When Pt2SeSO8 [Amm2] is calculated with r2SCAN meta-GGA, the energy of mixing from PtSeO4 and PtSO4 in the Cmcm structure is 2.038 meV/atom.
When orthorhombic Pt4SeS3O16 [Imm2, No. 44] is calculated with DFT (PBEsol) (remark: doubtful: the cell isn't fully relaxed), the energy of mixing from PtSeO4 and PtSO4 in the Cmcm structure is 3.180 meV/atom.
When orthorhombic Pt4Se3SO16 [Imm2, No. 44] is calculated with HSE06 hybrid DFT (remark: doubtful: the cell and its end members may not have kept one structure), the energy of mixing from PtSeO4 and PtSO4 in the Cmcm structure is 1.611 meV/atom.